First-principles data

r2SCAN gives an O atom (bonded to 1 In, 1 Ga and 2 Zn; 3.38 Å from the defect) at an O vacancy holding one H (charge -1; as H on metal; the missing O was bonded to 4 Zn; nearest metals Zn at 1.8 Å, Zn at 1.9 Å, Zn at 2.1 Å, Zn at 2.1 Å and Ga at 3.5 Å) in non-crystalline In–Ga–Zn oxide with [In]:[Ga]:[Zn] = 5:1:6 (remark: such values missed their lab check; a learned potential made the glass; it may ionize in a larger cell; metals trap two of the electrons, and in HSE06 such forms are almost never as stable as charge +1) a C_Q (e²qQ/h) of ¹⁷O of -1.44 MHz and a quadrupolar asymmetry of 0.71.
r2SCAN gives an O atom (bonded to 1 In and 2 Ga; 3.82 Å from the defect) at an O vacancy holding one H (charge +1; as H on metal; the missing O was bonded to 1 Ga and 3 Zn; nearest metals Zn at 1.6 Å, Ga at 2.3 Å, Zn at 2.5 Å, Ga at 3.0 Å and Zn at 3.2 Å) in non-crystalline In–Ga–Zn oxide with [In]:[Ga]:[Zn] = 1:3:6 (remark: such values missed their lab check; a learned potential made the glass) a C_Q (e²qQ/h) of ¹⁷O of 4.90 MHz and a quadrupolar asymmetry of 0.36.
HSE06 on r2SCAN geometries predicts that an O atom (bonded to 4 In; 3.88 Å from the defect) at an O vacancy holding two H (charge 0; as two H on metals; the missing O was bonded to 3 In and 1 Zn; nearest metals In at 2.0 Å, In at 2.1 Å, In at 2.4 Å, Zn at 2.7 Å and In at 3.3 Å) in amorphous oxide of In and Zn in the atomic ratio 2:1 (remark: such values missed their lab check; a learned potential made the glass; the sign means little, as η is near 1) has a C_Q (e²qQ/h) of ¹⁷O of -1.32 MHz.
r2SCAN gives an O atom (bonded to 2 Ga and 1 Zn; 2.59 Å from the defect) at interstitial H (charge -1; as a hydroxyl; nearest metals Ga at 2.2 Å, Ga at 2.2 Å, Zn at 2.4 Å, Ga at 2.9 Å and Ga at 3.1 Å) in amorphous oxide of Ga and Zn in the atomic ratio 2:1 (remark: such values missed their lab check; a learned potential made the glass; metals trap two of the electrons) a C_Q (e²qQ/h) of ¹⁷O of 4.98 MHz and a quadrupolar asymmetry of 0.61.
HSE06 on r2SCAN geometries predicts that an O atom (neighbours Ga at 1.78 Å (which has 4 O), Ga at 1.79 Å (4 O); 3.26 Å from the defect) at an O vacancy (charge 0; the missing O was bonded to 1 In and 2 Ga; nearest metals Ga at 1.4 Å, In at 2.0 Å, Ga at 2.7 Å, Ga at 2.9 Å and Ga at 3.3 Å) in amorphous oxide of In and Ga in the atomic ratio 1:5 (remark: such values missed their lab check; a learned potential made the glass) has a C_Q (e²qQ/h) of ¹⁷O of 5.48 MHz and a quadrupolar asymmetry of 0.69.
HSE06 on r2SCAN geometries gives an O atom (bonded to 3 In; 2.65 Å from the defect) at an O vacancy (charge +2; the missing O was bonded to 4 In; nearest metals In at 2.1 Å, In at 2.2 Å, In at 2.4 Å, In at 2.6 Å and In at 3.5 Å) in amorphous oxide of In and Ga in the atomic ratio 3:1 (remark: such values missed their lab check; a learned potential made the glass; the structure isn't a minimum in HSE06) a C_Q (e²qQ/h) of ¹⁷O of 4.63 MHz.
r2SCAN gives an O atom (bonded to 1 In and 2 Ga; to 2 In and 1 Ga without the defect; 3.50 Å from the defect) at interstitial H (charge -1; as a hydroxyl; nearest metals In at 2.6 Å, In at 2.6 Å, Ga at 2.8 Å, Ga at 2.9 Å and In at 2.9 Å) in amorphous oxide of In and Ga in the atomic ratio 2:1 (remark: such values missed their lab check; a learned potential made the glass; it may ionize in a larger cell; metals trap two of the electrons, and in HSE06 such forms are almost never as stable as charge +1; includes a lasting rearrangement of the glass) a C_Q (e²qQ/h) of ¹⁷O of 4.75 MHz and a quadrupolar asymmetry of 0.49.
r2SCAN predicts that an O atom (bonded to 4 Zn; 3.15 Å from the defect) at an O vacancy (charge +2; the missing O was bonded to 5 Zn; nearest metals Zn at 2.3 Å, Zn at 2.3 Å, Zn at 2.4 Å, Zn at 2.6 Å and Zn at 2.7 Å) in amorphous oxide of Ga and Zn in the atomic ratio 1:5 (remark: such values missed their lab check; a learned potential made the glass; includes a lasting rearrangement of the glass) has a C_Q (e²qQ/h) of ¹⁷O of -2.80 MHz and a quadrupolar asymmetry of 0.52.